Calculated properties

Calculations on the NiSi$_3$P$_4$(102) (I$\bar{4}$2m)/Al$_2$O$_3$(01$\bar{1}$2) (R$\bar{3}$c) heterojunction with r²SCAN+rVV10 with HSE06 band edges yield a valence band discontinuity ΔE$_v$ (positive if higher in NiSi$_3$P$_4$) of 4.43 eV and a conduction band discontinuity ΔE$_c$ (positive if higher in NiSi$_3$P$_4$) of -2.85 eV.
With r²SCAN+rVV10 with HSE06 band edges, we obtain for I4/m CsAgO(101) on Cmcm Ta3N5(001) a valence band discontinuity ΔE$_v$ (positive if higher in CsAgO) of -0.433 eV and a conduction band discontinuity ΔE$_c$ (positive if higher in CsAgO) of 0.0655 eV.
With r²SCAN+rVV10 with HSE06 band edges, we obtain for the AlF$_3$(10$\bar{1}$1) (R$\bar{3}$c)/MoSe$_2$(0001) (P6$_3$/mmc) heterojunction a valence band discontinuity ΔE$_v$ (positive if higher in AlF$_3$) of -8.43 eV and a conduction band discontinuity ΔE$_c$ (positive if higher in AlF$_3$) of 0.910 eV.
With r²SCAN+rVV10 with HSE06 band edges, we obtain for the ZnSe(100) (F$\bar{4}$3m)/Cu$_2$CdGeSe$_4$(001) (I$\bar{4}$2m) heterojunction a valence band discontinuity ΔE$_v$ (positive if higher in ZnSe) of 0.0128 eV and a conduction band discontinuity ΔE$_c$ (positive if higher in ZnSe) of 1.53 eV.
Calculations on the Pr$_2$O$_2$Se(01$\bar{1}$1) (P$\bar{3}$m1)/Rb$_2$S$_3$(100) (Cmc2$_1$) heterojunction with r²SCAN+rVV10 with HSE06 band edges (remark: 4f levels left out) yield a valence band discontinuity ΔE$_v$ (positive if higher in Pr$_2$O$_2$Se) of 0.254 eV and a conduction band discontinuity ΔE$_c$ (positive if higher in Pr$_2$O$_2$Se) of 0.861 eV.
Calculations on the Al$_2$O$_3$(0001) (R$\bar{3}$c)/InP(111)A (F$\bar{4}$3m) heterojunction, coincidence cell 2 with r²SCAN+rVV10 with HSE06 band edges yield a valence band discontinuity ΔE$_v$ (positive if higher in Al$_2$O$_3$) of -3.68 eV and a conduction band discontinuity ΔE$_c$ (positive if higher in Al$_2$O$_3$) of 3.14 eV.
Calculations on P4/nmm BaHfN2(001) on Pm-3m KMgF3(110), fit 3 with r²SCAN+rVV10 with HSE06 band edges yield a valence band discontinuity ΔE$_v$ (positive if higher in BaHfN$_2$) of 7.63 eV and a conduction band discontinuity ΔE$_c$ (positive if higher in BaHfN$_2$) of -0.0302 eV.
With r²SCAN+rVV10 with HSE06 band edges, we obtain for F-43m InSb(110) on Pm-3m SrTiO3(110) a valence band discontinuity ΔE$_v$ (positive if higher in InSb) of 2.43 eV and a conduction band discontinuity ΔE$_c$ (positive if higher in InSb) of -0.816 eV.